We ran DFT (LDA) on Zn_Al in InAlO3 in R3c, rhombohedral (1 in 8) and found that its unit cell dimension a is 5.133 Å, its c is 13.33 Å, its mean distance between the dopant and its 6 nearest neighbours is 2.043 Å and its lattice volume change on a per-atom basis is 1.811 %.

When ZrTaIr2Si2(100) in Pmn21, orthorhombic (3.9 Å film) is calculated with DFT (LDA) (remark: doubtful: it includes the strain energy of another functional's geometry), the surface energy σ is 2.90 J m⁻².

We ran PBEsol+D3 on a sheet of As4P3Br3 in Cm (1 layer) (remark: doubtful) and found that its ionization energy is 5.13 eV.

We ran DFT-PBEsol on the (010) surface of ScCu3In2O6 in C2/m (4.9 Å film) and found that its ionization energy is 4.64 eV.